First-principles data

monoclinic HfO2(001) hydroxylated to 7.6 bridged OH groups/nm², surface Hf atom (bonded to 6 O, and to S of the adsorbate; 1.1 Å below the adsorbate-free surface's top heavy atom) beside intact adsorbed H2S, surface coverage 0.95 nm⁻² by HSE06 ΔSCF on r2SCAN+rVV10 geometries (remark: its lab check passed, but had no case like this; less sure for a transition metal in a compound) => Hf 4f7/2 binding energy shift relative to the substrate peak -0.01 eV